Calculated properties

| Crystal | System | Method | Remark | Result |
|---|---|---|---|---|
| m-HfO2(-111) with surface hydroxyls present as bridging OH (2.3 nm⁻²) and terminal OH (2.3 nm⁻²) | reaction Mo(CO)6 → Mo(CO)5* + CO, 10 Pa gas pressure, 1.31 nm² cell | transition-state theory on rev-vdW-DF2//r²SCAN+rVV10 | this method missed its lab check on sticking probabilities; with estimated vibrations | Arrhenius parameter Ea for the rate constant from the adsorbed state at 250 °C 1.28 eV; log k (base 10, k in s⁻¹) for the surface reaction from the adsorbed state at 250 °C 1.0; log10 kr (reverse reaction, kr in s⁻¹) at 250 °C 3.4; log10 of the reaction probability per impingement at T = 250 °C -11.5 |
| clean (111) facet of Cu | HfCl4 adsorbed on a full inhibitor layer of phenol (bound by phenol → C6H5O* + ½ H2; 4.7 per nm²), less one molecule per cell,, 10 Pa gas pressure, 1.48 nm² cell | transition-state theory on rev-vdW-DF2//r²SCAN+rVV10 | not checked against measurements; the inhibitors move aside, over an unknown barrier; with estimated vibrations | log10(θ) at adsorption-desorption equilibrium for the intact molecule, 250 °C, reactions ignored -9.1 |
| bare Mo(110) | reaction CoCp(CO)2 → C7H4CoO2* + H* (by C-H scission; CoCp(CO)2 = dicarbonyl(cyclopentadienyl)cobalt), 1.12 nm² cell, gas at 10 Pa | transition-state theory on rev-vdW-DF2//r²SCAN+rVV10 | this method missed its lab check on sticking probabilities; with estimated vibrations | log10 kr (reverse reaction, kr in s⁻¹) at 250 °C 6.3; log10 of the reaction probability per impingement at T = 250 °C 0.0 |
| α-cristobalite SiO2(101) with a surface OCH3 density of 4.9 nm⁻² | reaction MoOCl4 → MoOCl4* (with its Mo=O added across a bond of the surface's Si, which opens), 10 Pa gas pressure, 1.63 nm² cell | transition-state theory on HSE06-D3(BJ)//r²SCAN+rVV10 | r2SCAN+rVV10 missed its lab check on sticking probabilities; with estimated vibrations | log k (base 10, k in s⁻¹) for the surface reaction from the adsorbed state at 250 °C -19.3 |
| clean (0001) facet of Ru | H2O adsorbed on a full inhibitor layer of pivalic acid (bound by tBuCOOH → C5H9O2* + ½ H2; 3.8 per nm²), supercell area of 1.57 nm² | rev-vdW-DF2//r²SCAN+rVV10 | r2SCAN+rVV10 missed its lab check on layers' densities and losses | molecular ΔE_ads (negative for binding) -0.90 eV |
| amorphous Si2N2O with surface coverages of 1.7 nm⁻² for NH2, 3.4 nm⁻² for OH and 3.4 nm⁻² for NH | tetrakis(dimethylamido)hafnium adsorbed on a full inhibitor layer of (dimethylamino)trimethylsilane (bound by SiMe3(NMe2) + H* → SiC3H9* + C2H7N; 2.5 per nm²), less one molecule per cell,, 10 Pa gas pressure, 1.18 nm² cell | transition-state theory on HSE06-D3(BJ)//r²SCAN+rVV10 | not checked against measurements; one patch of a glass that a learned potential made; the slab has a lower form; with estimated vibrations | log10(θ) at adsorption-desorption equilibrium for the intact molecule, 250 °C, reactions ignored -7.2 |
| clean (110) facet of W | reaction [C6H13F3NSi]* + Hf(NMe2)4 → NMe2* + [C6H13F3NSi]Hf(NMe2)3* (Hf(NMe2)4 = tetrakis(dimethylamido)hafnium) at a full inhibitor layer of (dimethylamino)dimethyl(3,3,3-trifluoropropyl)silane (bound by SiMe2(C2H4CF3)(NMe2) → SiC6H13NF3* + CH3*; 1.3 per nm²), supercell area of 1.48 nm² | optB88-vdW//r²SCAN+rVV10 | not checked against measurements; other bonds change too; the reference layer relaxed to a lower form | reaction energy from the separated reactants to the adsorbed products -0.56 eV |
| bare (100) face of TiN | reaction MoCl5 → MoCl4* + Cl* at a full inhibitor layer of CF3C2H4SH (bound by CF3C2H4SH → C3H4SF3* + ½ H2; 5.6 per nm²), 10 Pa gas pressure, 1.78 nm² cell | transition-state theory on rev-vdW-DF2//r²SCAN+rVV10 | not checked against measurements; from a constrained structure, not a true saddle; the final products' energy is unknown; the top may be a constrained point on the way into the layer; with estimated vibrations | log10 of the net turnover frequency in s⁻¹ at 250 °C, neglecting competing reactions -50.7; log10 of the net turnover frequency in s⁻¹ at 400 °C, neglecting competing reactions -39.8; log10 of the net turnover frequency in s⁻¹ at 550 °C, neglecting competing reactions -32.9 |
| amorphous MoO3 slab with a surface OH density of 4.1 per nm², modeling the native oxide on molybdenum | reaction O-H* + RuCp2 → O-Ru(C5H5)* + CpH (RuCp2 = bis(cyclopentadienyl)ruthenium), supercell area of 1.46 nm² | HSE06-D3(BJ)//r²SCAN+rVV10 | r2SCAN+rVV10 missed its lab check on barriers; a structure isn't fully relaxed; an electron probably moves on adsorption; from a constrained structure, not a true saddle; its electronic state is in doubt; one patch of a glass that a learned potential made; the adsorbed molecule is an ion | Ea from the adsorbed state 3.07 eV |
| AlN(0001) with 0.75 ML NH2 and 0.25 ML NH3 on the surface Al atoms, after the reaction N-H* + MoOCl4 → N-MoOCl3* + HCl | H2 adsorbed, supercell area of 1.00 nm² | HSE06-D3(BJ)//r²SCAN+rVV10 | not checked against measurements; the polar slab has an unscreened field; the precursor's own reaction is doubtful | molecular ΔE_ads (negative for binding) -0.12 eV |
| NH2/H-terminated Si(100)-(2×1) (one of each per dimer, all NH2 on the same side of the dimer row) | RuO4 adsorbed, supercell area of 1.18 nm² | transition-state theory on HSE06-D3(BJ)//r²SCAN+rVV10 | not checked against measurements; a lower, reacted state exists; an electron probably moves on adsorption; its electronic state is in doubt | kB T² d ln k_des/dT for molecular desorption at 250 °C 0.53 eV; decadic logarithm of the molecular desorption rate constant in s⁻¹ at 150 °C 8.3; decadic logarithm of the molecular desorption rate constant in s⁻¹ at 250 °C 9.5; decadic logarithm of the molecular desorption rate constant in s⁻¹ at 350 °C 10.3; decadic logarithm of the molecular desorption rate constant in s⁻¹ at 450 °C 10.9 |
| bare Pt(111) | reaction C6H15O3Si* + H2 → Si(nPr)(OMe)3 + H* at a full inhibitor layer of trimethoxy(propyl)silane (bound by Si(nPr)(OMe)3 → SiC6H15O3* + ½ H2; 1.8 per nm²), 1.67 nm² cell, gas at 10 Pa | transition-state theory on r²SCAN+rVV10 | this method missed its lab check on layers' densities and losses; the loss may only thin the layer; the saddle may be that of another motion | log10 of the net turnover frequency in s⁻¹ at 150 °C, neglecting competing reactions 1.4; log10 of the net turnover frequency in s⁻¹ at 250 °C, neglecting competing reactions 1.7; log10 of the net turnover frequency in s⁻¹ at 350 °C, neglecting competing reactions 2.0; log10 of the net turnover frequency in s⁻¹ at 450 °C, neglecting competing reactions 2.2 |